## tetragonal PdLa2BaO5 (P4/mbm, No. 127)
r²SCAN results
maximum phonon frequency: 663 cm^-1
DOS-weighted average phonon frequency ω_av: 257 cm^-1
Θ_D from the first moment of the phonon DOS: 492 K
maximum phonon gap: 109 cm^-1
ZPE: 47.7 meV per atom
c_V(298 K): 0.319 kJ/(kg K)

## Rb4MnBr6 (R-3c)
r²SCAN+U+rVV10 results
vibrational Helmholtz energy A_vib at 50 K: 14 meV per atom
vibrational Helmholtz energy A_vib at 100 K: 5 meV per atom
vibrational Helmholtz energy A_vib at 200 K: -28 meV per atom
vibrational Helmholtz energy A_vib at 298 K: -74 meV per atom
vibrational Helmholtz energy A_vib at 600 K: -258 meV per atom
vibrational Helmholtz energy A_vib at 1000 K: -562 meV per atom